According to PBEsol on r2SCAN geometries, Ti_Ni substitutional defect in amorphous Ni55W45 (site-averaged) (remark: not checked against measurements; a learned potential made the glass; only 1 site gave a value; sites were chosen for an easy hop of the host's atom) has a barrier to jump into a neighbouring Ni vacancy of 0.01 eV. According to r2SCAN, Sn_Ni substitutional defect in amorphous Ni50Zr50 (site-averaged) (remark: not checked against measurements; a learned potential made the glass; only 2 sites gave a value; sites were chosen for an easy hop of the host's atom) has a barrier to jump into a neighbouring Ni vacancy of 0.34 eV. According to RPBE on r2SCAN geometries, Nb_Ni substitutional defect in amorphous Ni55W45 (site-averaged) (remark: not checked against measurements; a learned potential made the glass; only 1 site gave a value; sites were chosen for an easy hop of the host's atom) has a barrier to jump into a neighbouring Ni vacancy of 0.07 eV.